amorphous InGaZnO4 (cooled at 270 K/ps), O atom (bonded to 1 In, 1 Ga and 1 Zn; 3.74 Å from the defect) at an O vacancy (charge +2; the missing O was bonded to 2 In and 1 Zn; nearest metals Zn at 2.0 Å, In at 2.0 Å, In at 2.6 Å, Ga at 3.1 Å and Ga at 3.2 Å) by LAK on r2SCAN geometries (remark: such values missed their lab check; a learned potential made the glass) -> ¹⁷O quadrupolar coupling constant C_Q 4.31 MHz